Simulation summary

At the DFT-r2SCAN level, C on O's site next to N on O's site in α-quartz SiO2 (space group P3221) (charge +1, C1 symmetry, local vibrational mode: the highest of 2, mainly a stretch of N-C) shows a share of the mode's kinetic energy (on the defect's C) of 0.54, a share of the mode's kinetic energy (on the defect's N) of 0.44 and an angle of the motion from the c axis (for the defect's C) of 57 degrees.
According to DFT-r2SCAN, C_O-C_O in m-hafnium oxide (charge -1, at a 4-fold site of O and a 3-fold site of O, C1 symmetry, local vibrational mode: the only one, mainly a stretch of C-C) has a share of the mode's kinetic energy (on the other of the defect's two C) of 0.54 and a share of the mode's kinetic energy (on one of the defect's two C) of 0.46.
At the DFT-r2SCAN level, B_Si-Oᵢ in Si (silicon) (charge -1, C1 but nearly Cs symmetry, local vibrational mode: the 3rd highest of 5) shows a share of the mode's kinetic energy (on the defect's B) of 0.77, a share of the mode's kinetic energy (on a Si 1.62 Å from the defect's O) of 0.08, a share of the mode's kinetic energy (on a Si 2.04 Å from the defect's B) of 0.07, a share of the mode's kinetic energy (on a Si 2.09 Å from the defect's B, the higher in share of 2 such) of 0.03, a share of the mode's kinetic energy (on a Si 2.09 Å from the defect's B, the lower in share of 2 such) of 0.03 and an angle of the motion from a ⟨100⟩ direction (for the defect's B) of 6 degrees.
At the DFT-r2SCAN level, O_C-Hᵢ in 4H-silicon carbide (4H polytype, charge +1, C1 symmetry, local vibrational mode: the highest of 4, mainly a stretch of Si-H) (remark: the structure may be metastable in r2SCAN) shows a share of the mode's kinetic energy (on the defect's H) of 0.97 and an angle of the motion from the c axis (for the defect's H) of 80 degrees.